DFT results

| formula | space group | case | functional | strain perpendicular to the (001) plane [%] |
|---|---|---|---|---|
| TaAs (tantalum arsenide) | I4₁md, #109 | (001) biaxial strain, ε = +0.8% | GGA-PBEsol | -0.862 |